Simulation summary

TiW₃Si₈ [Immm, orthorhombic] | PET-OMat-S (machine-learned potential) | minimum optical phonon frequency ω_min at the Γ point (imaginary modes negative) 142.2 1/cm
BiCdLi [F4̄3m, cubic], on the lattice of LiMgBi | vdW-DF-cx (remark: doubtful: the differences between the cells may be largely numerical noise or rounding) | VRH shear modulus G 14.00 GPa | Hill-averaged Young's modulus 37.42 GPa | c11 50.42 GPa | c12 31.91 GPa | c44 18.48 GPa
SnPdAg₂ [P3m1, trigonal] | PET-OMat-S (machine-learned potential) | c44 19.48 GPa | isotropic Poisson ratio (VRH) 0.412 | longitudinal sound velocity v_l (polycrystalline) 3.182 km s⁻¹ | aggregate shear-wave velocity V_S 1.230 km s⁻¹ | Debye temperature from elastic wave velocities 155.1 K
Ti₃ZrO₈ [Cmmm, orthorhombic], -2.4% biaxial strain in the (010) plane | GFN1-xTB (tight binding) (remark: doubtful) | conduction-band effective mass 1.49 m₀